Simulation summary

Calculations on the (001) NaSi$_{2}$ surface (space group P4$_{1}$32, #213) (8.0 Å film) with DFT-PBEsol yield a mean distance to the nearest neighbour of 2.570 Å, a distance between the film's outermost nuclei of 7.683 Å and a shortest distance between two atoms of 2.364 Å. Calculations on the (100) HfSnS$_{4}$ surface (space group P2$_{1}$, #4) (18.6 Å film) with DFT-PBEsol yield a mean distance to the nearest neighbour of 2.462 Å, a distance between the film's outermost nuclei of 18.17 Å and a shortest distance between two atoms of 2.403 Å. With rev-vdW-DF2, we obtain for a 2D form of SnGePCl (space group Pmn2$_{1}$, #31) (1 layer) a mean distance to the nearest neighbour of 2.520 Å, a height between the outermost atoms of 8.404 Å, a lattice constant a of 3.919 Å and a lattice constant b of 4.792 Å. With DFT-PBEsol, we obtain for the (0001) surface of Ni3Sn (space group P63/mmc) (10.5 Å film) a mean distance to the nearest neighbour of 2.514 Å, a distance between the film's outermost nuclei of 8.717 Å and a shortest distance between two atoms of 2.477 Å.